Simulation summary

- Nb3RuN4 in P-3m1: r²SCAN E_form -0.79 eV/atom
- Sc4BSe3 in No. 65: MACE-MPA-0 (machine-learned potential) E_form -1.37 eV/atom
- TiRh2Ge2 in No. 139: LDA (remark: doubtful: it includes the strain energy of another functional's geometry) E_form -0.40 eV/atom
- Cs2Rb2BeAsP in No. 160: r²SCAN E_form -0.53 eV/atom
- CaYPd4In2 in No. 187: LDA (remark: doubtful: it includes the strain energy of another functional's geometry) E_form -0.76 eV/atom
- AgBGeO4 in I-4: TPSS E_form -1.54 eV/atom
- Ta2CrCu in No. 225: LAK E_form 0.22 eV/atom
- Ba3Hf2TiO9 in No. 164: r²SCAN E_form -3.57 eV/atom
- BaSnS2 in P21/m: PET-OMAD-S (machine-learned potential) E_form -1.26 eV/atom
- WRu2Ni in No. 139: LDA E_form 0.02 eV/atom
- CoNi2Cu3Sn6 in No. 148: r2SCAN+rVV10 E_form -0.08 eV/atom
- Ge5S2Se2Te in R3m: PET-OMat-S (machine-learned potential) E_form -0.18 eV/atom